[DFT-r2SCAN] InP [P6_3mc, #186], wurtzite structure, in tension along [10-10], other stresses relaxed: lowest phonon frequency (over a small supercell's wavevectors without the translations, negative if imaginary, at 17.5% tensile strain) = 1.30 THz